With transition-state theory on optB88-vdW//r2SCAN+rVV10, we obtain for the reaction MoCl5 → MoCl4* + Cl* at a full inhibitor layer of phenylphosphonic acid (bound by PhPO3H2 → PC6H6O3* + ½ H2; 2.0 per nm²) on clean molybdenum (110) surface (in-plane cell area 1.54 nm², pressure of the gas 10 Pa) (remark: not checked against measurements; each molecule is taken to wait as the bound ion; from a constrained structure, not a true saddle; other bonds change too; the adsorbed precursor is ionized, so this holds only at about one per cell; the inhibitors move aside, over an unknown barrier; with estimated vibrations) a log10 of net reaction events per site per second at 250 °C, disregarding competing reactions of 0.2, a log10 of net reaction events per site per second at 400 °C, disregarding competing reactions of 2.8 and a log10 of net reaction events per site per second at 550 °C, disregarding competing reactions of 3.5. With transition-state theory on rev-vdW-DF2//r2SCAN+rVV10, we obtain for the reaction Ru(EtCp)(NC4H4) → Ru(NC4H4)* + EtCp* (Ru(EtCp)(NC4H4) = (ethylcyclopentadienyl)(pyrrolyl)ruthenium) on distorted bare cubic TaN(100) surface (in-plane cell area 1.54 nm², pressure of the gas 10 Pa) (remark: this method missed its lab check on sticking probabilities; a higher saddle may lie on the way; a structure isn't fully relaxed; crowded by its periodic images; its electronic state is in doubt; the adsorbed molecule has a nearly broken bond; the ideal slab's distortion is peculiar to this cell; with estimated vibrations) a common logarithm of the forward reaction rate coefficient (per second, from the adsorbed state) at 250 °C of -1.0. Calculations on tris(methylcyclopentadienyl)yttrium adsorbed on a full inhibitor layer of butanethiol (bound by BuSH + OH* → C4H9S* + H2O; 3.3 per nm²) on amorphous HfO2 with 6.7 OH per nm² (1.19 nm² cell) with transition-state theory on ωB97M-V//r2SCAN+rVV10 (remark: not checked against measurements; crowded by its periodic images; one patch of a glass that a learned potential made; with estimated vibrations) yield an Arrhenius activation energy of molecular desorption at 250 °C of 1.00 eV, a log10(k_des/s⁻¹) for molecular desorption at 150 °C of 6.3, a log10(k_des/s⁻¹) for molecular desorption at 250 °C of 8.6 and a log10(k_des/s⁻¹) for molecular desorption at 350 °C of 10.1. With transition-state theory on r2SCAN+rVV10, we obtain for the reaction AlMe3 → AlMe2* + Me* (AlMe3 = trimethylaluminium) at a full inhibitor layer of aniline (bound by aniline → C6H6N* + ½ H2; 2.7 per nm²) on clean tungsten (110) surface (in-plane cell area 1.48 nm², pressure of the gas 10 Pa) (remark: not checked against measurements; from a constrained structure, not a true saddle; the top is only an upper limit; the top may be a constrained point on the way into the layer; with estimated vibrations) a log10 of the first-order pre-exponential factor for reaction of the adsorbed species in s⁻¹ at 250 °C of 13.1. Calculations on the reaction Cl* + PH2(tBu) → PH(tBu)* + HCl (PH2(tBu) = (tert-butyl)phosphine) on Si0.5Ge0.5(100)-(2×1), with one Cl on each dimer atom (1.22 nm² cell) with optB88-vdW//r2SCAN+rVV10 (remark: not checked against measurements; one random arrangement of the alloy) yield an overall reaction energy, separated reactants to separated products of 0.01 eV. Calculations on the reaction MoO2(acac)2 → MoO2(acac)* + acac* (MoO2(acac)2 = bis(acetylacetonato)dioxomolybdenum) on bare TiN(100) (1.78 nm² cell) with rev-vdW-DF2//r2SCAN+rVV10 (remark: r2SCAN+rVV10 missed its lab check on barriers; a higher saddle may lie on the way; the saddle may be that of another motion) yield a transition-state energy relative to the separated reactants of -3.72 eV. Calculations on the reaction Mo(C6H6)* + H2 → Mo(H2)* + C6H6 on amorphous WO3 with 4.1 OH per nm² (a model of tungsten's native oxide), carrying the product of Mo(C6H6)2 → Mo(C6H6)* + C6H6 (slab cell with a surface area of 1.46 nm²) with HSE06-D3(BJ)//r2SCAN+rVV10 (remark: not checked against measurements; one patch of a glass that a learned potential made; the precursor's own reaction is doubtful; the reference surface relaxed to a lower form) yield an overall reaction energy, separated reactants to separated products of 1.19 eV. With transition-state theory on optB88-vdW//r2SCAN+rVV10, we obtain for the reaction OH* + EtOH → OEt* + H2O (EtOH = ethanol) on model of the native oxide film on cobalt, wurtzite CoO(0001) with bridging OH at a surface density of 5.7 nm⁻² (in-plane cell area 1.40 nm², pressure of the gas 10 Pa) (remark: r2SCAN+rVV10 missed its lab check on sticking probabilities; an upper limit; includes a rearrangement of the surface; no saddle was found; this method nearly closes the oxide's gap) a log10 of net reaction events per site per second at 150 °C, disregarding competing reactions of 4.6, a log10 of net reaction events per site per second at 250 °C, disregarding competing reactions of 4.5, a log10 of net reaction events per site per second at 350 °C, disregarding competing reactions of 4.5 and a log10 of net reaction events per site per second at 450 °C, disregarding competing reactions of 4.4.